Compound & Case & Functional & Remark & ⁶³Cu quadrupole coupling constant CQ [MHz] \\
\hline
cubic yttrium(III) oxide & substitutional Cu on the Y site, charge -1, spin 1/2, on the Y site with 6 O at a mean 2.28 Å, about C1 symmetry, nucleus: Cu with 4 O at 1.96 to 2.13 Å, part of the defect and with the most spin & DD-PBE0 on HSE06 geometries & not checked against measurements & 90.6 \\